Computed values

Task: estimate the ωB97X-D3(BJ) result for a ligand-exchange intermediate for Ga(C2H5)2F(g) + Zn(C2H5)2(g) → Ga(C2H5)3(g) + Zn(C2H5)F(g) (total spin 0, having both the existing and the new bonds).
Answer: gallium–fluorine distance for the bond that the reaction cleaves 1.94 Å, Mayer bond order for the gallium–fluorine bond that undergoes cleavage in the reaction 0.46, zinc–carbon distance for the bond that the reaction cleaves 2.14 Å, Mayer bond order for the zinc–carbon bond that undergoes cleavage in the reaction 0.56, Ga-C bond distance (bond that forms during the reaction) 2.23 Å and Mayer bond order (MBO) of the Ga–C bond created during the reaction 0.45